{"compound": "TiN", "space_group": "P-6m2", "system": "on the lattice of MoN", "method": "r2SCAN", "remark": "without LO-TO splitting", "highest Γ-point phonon frequency [1/cm]": 452}
{"compound": "Zn5S2Se3", "space_group": "Imm2", "method": "r2SCAN", "remark": "without LO-TO splitting", "highest Γ-point phonon frequency [1/cm]": 327}
{"compound": "GeSi3C3Sn", "space_group": "Pm", "method": "PET-OMAD-S (machine-learned potential)", "remark": "without LO-TO splitting", "highest Γ-point phonon frequency [1/cm]": 793}
{"compound": "NaAuF2", "space_group": "P63/mmc", "method": "PBEsol", "remark": "without LO-TO splitting", "highest Γ-point phonon frequency [1/cm]": 365}
{"compound": "Ca2Pt2Ga", "space_group": "Immm", "method": "PBEsol", "remark": "without LO-TO splitting", "highest Γ-point phonon frequency [1/cm]": 227}
{"compound": "lithium hexafluorotantalate (LiTaF6)", "space_group": "Fm-3m", "system": "fixed LiVF6 cell", "method": "r2SCAN", "remark": "without LO-TO splitting", "highest Γ-point phonon frequency [1/cm]": 763}
{"compound": "Cu2Si", "space_group": "Immm", "method": "r2SCAN", "remark": "without LO-TO splitting", "highest Γ-point phonon frequency [1/cm]": 288}
{"compound": "InB2AlN4", "space_group": "I-4", "method": "MACE-MPA-0+D3(BJ) (machine-learned potential)", "remark": "without LO-TO splitting", "highest Γ-point phonon frequency [1/cm]": 766}
{"compound": "Si3GeTe4I4", "space_group": "P1", "system": "-1.5% biaxial strain in the (010) plane", "method": "rVV10", "remark": "without LO-TO splitting", "highest Γ-point phonon frequency [1/cm]": 454}
{"compound": "LiAgIn2Se3Te", "space_group": "P1", "method": "PET-MAD-S 1.6 (machine-learned potential)", "remark": "without LO-TO splitting", "highest Γ-point phonon frequency [1/cm]": 331}
{"compound": "L21 TiCu2Al", "system": "uniaxial [110] strain of +3%", "method": "PET-OMat-S (machine-learned potential)", "remark": "without LO-TO splitting", "highest Γ-point phonon frequency [1/cm]": 293}
{"compound": "In2MnZnF6", "space_group": "Fm-3m", "method": "PBEsol", "remark": "without LO-TO splitting", "highest Γ-point phonon frequency [1/cm]": 455}